First-principles data

[RPBE on r2SCAN geometries] RhAl [Pm-3m], Cr impurity, chemical-potential range limited by precipitation of the pure elements or by vacancies forming spontaneously, without other compounds as competing phases (remark: the same calculation in r2SCAN missed its lab check; this route is in doubt): Q (V_Rh mechanism, equilibrium, Rh-rich, from the most stable site) = 6.67 eV, Al-rich equilibrium activation enthalpy of diffusion via V_Rh, with its most stable site as the zero of energy = 3.15 eV